formula, symmetry, system, theory, remark, result, experimental value
orthorhombic Sc4N2Te3, Pnma, "Bi_Te defect (4-fold site), 1 of 12 replaced", DFT (r2SCAN), -, lattice constant a 6.875 Å; lattice constant b 11.19 Å; lattice constant c 10.66 Å; mean distance from the doped site to its 4 nearest neighbours 3.043 Å; change in volume per atom 0.408 %, -
černýite (copper cadmium tin sulphide), -, "substitutional Er on the Sn site, 1/4 substitution", hybrid DFT (HSE06), -, theoretical widest gap near the Fermi level 1.200 eV; theoretical gap between filled and empty levels 0.000 eV, "undoped Cu2CdSnS4 (tetragonal, I-42m): band gap = 1.39 eV"
orthorhombic GeSiO4, Cmmm, -, hybrid DFT (HSE06), -, theoretical widest gap near the Fermi level 5.382 eV; theoretical gap between filled and empty levels 5.382 eV, -
NbMn2S6, C2/m, -, r2SCAN+D3(BJ), -, volume 18.5 Å³/atom, -
monoclinic Ru4BeSn7, Cm, near configuration, WC, doubtful: it includes the strain energy of another functional's geometry, interaction energy of the pair (negative for attraction) -0.294 eV, -
rhombohedral Al2B4N5As, R3, "Ge_Al defect (site 2 of 2), 1 of 8 replaced", hybrid DFT (HSE06), -, theoretical widest gap near the Fermi level 3.749 eV; theoretical gap between filled and empty levels 0.000 eV; net spin moment of the cell 1 μB; largest spin moment on one atom 0.063 μB, -
tetragonal La2Ni2Ga, P4/mbm, "(100) slab, 7.2-Å-thick slab", r2SCAN+rVV10, -, work function 2.60 eV, -
Na2Tl3Br5, C2/m, "(110) surface, 8.4 Å film", HSE03, -, electron affinity 2.34 eV, -
monoclinic Y5S6, C2/m, "(010) slab, 11.5-Å-thick slab", r2SCAN+SOC, "doubtful: the average over energy may be far from the value at the Fermi level itself, and can even change the other way", density of states within about 0.2 eV of the Fermi level 0.426 states/eV per atom, -
monoclinic BiSbAs2, Pm, "Ge_As defect (next to 2 Bi and 4 Sb), 1 of 16 replaced", DFT (r2SCAN), -, lattice constant a 4.519 Å; lattice constant b 4.096 Å; lattice constant c 6.121 Å; mean distance from the doped site to its 6 nearest neighbours 3.023 Å; change in volume per atom 0.542 %, -
Ga3Al5As7Sb, Cm, "Sn substituting for Ga (site 2 of 3), 1 in 6", r2SCAN+D3(BJ), doubtful, substitution energy 1.66 eV, -
moncheite (PtTe2), -, "Nb_Pt defect, 5.56% Nb doping", r2SCAN+SOC, -, density of states within about 0.4 eV of the Fermi level 0.422 states/eV per atom, -
orthorhombic Pd3CuZn, Cmcm, "(001) slab, 4.0-Å-thick slab", r2SCAN+SOC, -, work function 5.01 eV, -
BaMo3Te3, -, "film with its surfaces parallel to the (0001) planes, with a thickness of about 11 Å", DFT (PBEsol), -, lattice constant a 9.426 Å; mean distance to the nearest neighbour 2.791 Å; height between the outermost atoms 9.410 Å, -
monoclinic ScOF, P21/c, "(010) slab, 10.2-Å-thick slab", DFT (PBEsol), -, ionization energy 3.81 eV, -
orthorhombic Sr3GeO, Imma, -, DFT (PBEsol), -, lattice constant a 7.074 Å; lattice constant b 10.02 Å; lattice constant c 7.110 Å; density 4.632 g/cm³; mean distance to the nearest neighbour 2.655 Å; mean distance from Ge to its 12 nearest neighbours 3.554 Å, -
Ta2Fe3Co, -, "film with its surfaces parallel to the (10-10) planes, ~12 Å thick, indexed on the ordered crystal's axes, outermost Fe replaced by Mo", DFT (PBEsol), -, density of states within about 0.2 eV of the Fermi level 1.225 states/eV per atom; spin polarisation near the Fermi level -5.61 %; largest spin moment on one atom 1.669 μB, -
monoclinic K2PbSSe, P21/m, "(010) slab, 8.6-Å-thick slab", optB88-vdW, -, electron affinity 1.44 eV, -
Y3PdAl3Si2, -, "film with its surfaces parallel to the (10-10) planes, ~12 Å thick, indexed on the ordered crystal's axes, outermost Y replaced by Lu", DFT (PBEsol), -, density of states within about 0.2 eV of the Fermi level 0.320 states/eV per atom, -
orthorhombic NbW2ReSe8, Imm2, "F_i^0 defect, 24-site supercell, all Δμ = 0 relative to the elemental phases", DFT (LDA), doubtful: it includes the strain energy of another functional's geometry, formation energy -0.51 eV, -
Rh2Pd, I4/mmm, "(100) surface, 4.0 Å film", DFT (r2SCAN), -, density of states within about 0.2 eV of the Fermi level 1.799 states/eV per atom, -
monoclinic Hf3VO8, C2/m, "H_i^0 defect, simulation box of 36 atoms", r2SCAN+rVV10, -, net spin moment of the cell 4 μB; largest spin moment on one atom 1.559 μB, -
monoclinic K5H3F2, C2/m, "(010) slab, 7.7-Å-thick slab", hybrid DFT (HSE06), -, theoretical band gap 3.34 eV, -
monoclinic YSc5P6, C2/m, "(010) slab, 5.6-Å-thick slab", DFT (r2SCAN), -, mean distance to the nearest neighbour 2.643 Å; distance between the film's outermost nuclei 4.052 Å; shortest distance between two atoms 2.581 Å, -
Sr3Ga3Ge2NbO14, P321, "Co substituting for Ga, 1 in 6", DFT (r2SCAN), doubtful: two programs disagree under PBEsol, net spin moment of the cell 4 μB; largest spin moment on one atom 2.926 μB, -
tetragonal La5Ag2Sb, I4/mcm, "Mg_Ag defect, 1 of 8 replaced", hybrid DFT (HSE06), -, density of states within about 0.4 eV of the Fermi level 0.926 states/eV per atom, -
rhombohedral Na2AgSbCl6, R3, "Va_Sb^0 defect, simulation box of 40 atoms", hybrid DFT (HSE06), -, theoretical widest gap near the Fermi level 2.952 eV; theoretical gap between filled and empty levels 0.000 eV, -
CsMgTlCl6, P312, "(11-20) surface, 13.3 Å film", HISS+SOC, -, theoretical smallest direct gap 3.762 eV, -
orthorhombic LaRhSn2, Cmcm, "(001) slab, 4.6-Å-thick slab", DFT (r2SCAN), -, theoretical band gap 0.00 eV, -
hexagonal CaMg6Y2, P6/mmm, "(11-20) slab, 13.5-Å-thick slab", rVV10, -, work function 3.78 eV, -
monoclinic In4Ga2P3As3, Pm, "Zn_Ga defect (next to 1 As and 3 P), 1 of 4 replaced", hybrid DFT (HSE06), doubtful: it includes the strain energy of another functional's geometry, substitution energy 0.92 eV, -
tetragonal LaRuGe3, I4mm, "(100) slab, 4.4-Å-thick slab", BLYP, -, work function 3.81 eV, -